Ti₃Sn₇O₂₀ (Cmmm, #65) was studied in DFT-HSE06, where its formation enthalpy equals -2.11 eV per atom.
Within DFT-PBEsol, Cs₆SiS₄ (P6₃mc, #186) is found to have a formation enthalpy of -0.94 eV per atom.
Cu2ZnIn2S5 (Cm) was studied in r²SCAN+rVV10, where its formation enthalpy equals -0.69 eV per atom.
Within r²SCAN+rVV10, BaBS₃ (P2₁/c, #14) is found to have a formation enthalpy of -1.25 eV per atom.
Within r²SCAN+rVV10, Tl₄SnSe₄ (P2₁/c, #14) is found to have a formation enthalpy of -0.49 eV per atom.
NbFeGe (Ima2, #46) (ISPIN = 1) was studied in DFT-r2SCAN, where its formation enthalpy equals -0.17 eV per atom.
Within r²SCAN+rVV10, LiMg₂InTe₄ (I4̄2m, #121) is found to have a formation enthalpy of -0.88 eV per atom.
K₂TeO₄ (P2₁/c, #14) was studied in r²SCAN+rVV10, where its formation enthalpy equals -1.61 eV per atom.
Y₃BiTe₃ (P2₁/m, #11) was studied in r²SCAN+rVV10, where its formation enthalpy equals -1.48 eV per atom.
VFe₃Si₂ (P3̄m1, #164) was studied in DFT-r2SCAN, where its formation enthalpy equals -0.32 eV per atom.
Within DFT-r2SCAN, NbPt₆Ga (P4/mmm, #123) is found to have a formation enthalpy of -0.61 eV per atom.
Within r²SCAN+U, chiolite-type Na₅Cr₃F₁₄ is found to have a formation enthalpy of -3.07 eV per atom.
Within DFT-r2SCAN, Nd₇Pt₃ (P6₃mc, #186) is found to have a formation enthalpy of -0.81 eV per atom.
As measured, PbTe (Fm-3m) has a formation enthalpy of -70.7 kJ/mol (298 K). Within optB86b-vdW, rocksalt PbTe (Fm3̄m, #225) is found to have a formation enthalpy of -0.39 eV per atom.
Within r²SCAN+rVV10, Y₃BiS₆ (P2₁/m, #11) is found to have a formation enthalpy of -1.91 eV per atom.
Sn4SbTe3 (I4/mmm) was studied in optB86b-vdW, where its formation enthalpy equals -0.21 eV per atom.
Within DFT-r2SCAN, Sr₃Ga₂O₆ (Cmc2₁, #36) is found to have a formation enthalpy of -2.63 eV per atom.
Within DFT-r2SCAN, LiAgGa (P63/mmc) is found to have a formation enthalpy of -0.20 eV per atom.
CuAl₅Te₈ (P4̄2m, #111) was studied in r²SCAN+rVV10, where its formation enthalpy equals -0.48 eV per atom.
ZrMnFe (Amm2, #38) was studied in DFT-r2SCAN, where its formation enthalpy equals -0.14 eV per atom.
Ca4RhAu (C2/c) was studied in DFT-r2SCAN, where its formation enthalpy equals -0.52 eV per atom.
Rb3In2Sb2 (Immm) was studied in r²SCAN+rVV10, where its formation enthalpy equals -0.48 eV per atom.
NaBaSbSe₃ (P2₁/c, #14) was studied in r²SCANh, where its formation enthalpy equals -1.34 eV per atom.
GaSiO₃ (C2/c, #15) was studied in DFT-r2SCAN, where its formation enthalpy equals -2.32 eV per atom.
Within r²SCAN+rVV10, ZnAl₂Se₄ (I4̄, #82) is found to have a formation enthalpy of -0.98 eV per atom.
PuRh2Si2 (I4/mmm) was studied in DFT-r2SCAN, where its formation enthalpy equals -1.05 eV per atom.
Ti2VO4 (C2/c) was studied in r²SCANh, where its formation enthalpy equals -2.98 eV per atom.
TmMn₂O₆ (P3̄1m, #162) was studied in DFT-r2SCAN, where its formation enthalpy equals -2.44 eV per atom.
Within DFT-r2SCAN, SrSnGeO₅ (P1̄, #2) is found to have a formation enthalpy of -2.29 eV per atom.
MgHf₃N₄ (Pm3̄m, #221) was studied in DFT-r2SCAN, where its formation enthalpy equals -1.86 eV per atom.
Within r²SCAN+rVV10, MgSbF₅ (C2/c, #15) is found to have a formation enthalpy of -3.02 eV per atom.
Within r²SCAN+rVV10, Sr₃CdO₄ (Pm3̄m, #221) is found to have a formation enthalpy of -2.57 eV per atom.